When Ag replacing Ca in tetragonal calcium sulphate in I4₁/a, tetragonal (1/8 substitution) is calculated with r²SCAN+D3(BJ), the total spin magnetic moment of the cell is 0.998 Bohr magnetons and the largest on-site spin moment is 0.374 Bohr magnetons. When orthorhombic CrPdAs(001) surface in Pnma, orthorhombic (film thickness 15.1 Å) is calculated with HSE06, the average DOS within approximately ±0.2 eV of the Fermi level is 0.295 states/eV per atom and the spin polarization near E_F is 10.45 %. We ran HSE06+D3 on SrMgBiI in R-3m and found that its V/N is 37.3 Å³ per atom. We ran HISS on a sheet of ZrICl in C2/m (1 layer) and found that its theoretical E_g^dir is 1.424 eV. When rhombohedral DyAl₃B₄O₁₂ in R32, rhombohedral is calculated with PBEsol, the unit cell dimension a is 9.312 Å and the unit-cell edge length c is 7.210 Å. When it is measured, a = 9.3, c = 7.249 Å (huntite). We ran HSE06 on Ni replacing Pd in monoclinic MgPt₅Pd₂ in C2/m, monoclinic (1/8 substitution) and found that its substitutional energy is 0.52 eV. We ran optB88-vdW on a neutral vacant As site (site 2 of 3) in rhombohedral La₈As₅S₃ in R3̄m, rhombohedral (cell size N_atoms = 32) and found that its average DOS within approximately ±0.4 eV of the Fermi level is 0.416 states/eV per atom. We ran PBEsol on monoclinic Hf₂Zr₂VN₅(100) surface in C2/m, monoclinic (film thickness 13.7 Å) and found that its average DOS within approximately ±0.2 eV of the Fermi level is 0.492 states/eV per atom, its spin polarization near E_F is -3.60 % and its largest on-site spin moment is 0.902 Bohr magnetons. We ran PBEsol on rhombohedral Ba₂NiCu in R3m, rhombohedral and found that its minimum optical phonon frequency ω_min at the Γ point (imaginary modes negative) is 48.64 cm⁻¹. When monoclinic VIn₇Se₈ in Pm, monoclinic (pair arrangement: intermediate) is calculated with PET-OMat-S+D3(BJ) (machine-learned potential) (remark: doubtful: it relaxed to a cell whose proportions differ from the given one's by over 8%), the pair interaction energy (negative = attractive) is -0.299 eV. When tetragonal FeRhCo₂(100) surface in I4̄m2, tetragonal (film thickness 5.4 Å) is calculated with r²SCAN+rVV10, the average DOS within approximately ±0.2 eV of the Fermi level is 0.695 states/eV per atom, the spin polarization near E_F is -57.79 % and the largest on-site spin moment is 3.316 Bohr magnetons. We ran PBEsol on Ti replacing Hf in hexagonal HfCuSn in P6₃mc, hexagonal (1/12 substitution) and found that its average DOS within approximately ±0.4 eV of the Fermi level is 0.393 states/eV per atom.